DFT results

reaction Sc(N(CH3)2)2* → Sc(CH3NCH2)(N(CH3)2)* + H* on Sc/Si-terminated ScSi(010) (axes c < a < b) | RPBE//rev-vdW-DF2 (remark: this method puts whole depositions too far uphill) | reaction energy (each species adsorbed separately): -0.41 eV